Calculated properties

SrAg2Se2 (space group P-3m1); r²SCAN; calculated band gap: 1.00 eV
TbPO4 (space group P21/c); r²SCAN; modulus of rigidity: 69 GPa; elastic modulus (E): 177 GPa
LiGe3SbTe5 (space group R3m); r²SCAN+rVV10; formation energy per atom: -0.22 eV per atom
SrZnIn3 (space group I4mm); r²SCAN; modulus of rigidity: 29 GPa; elastic modulus (E): 71 GPa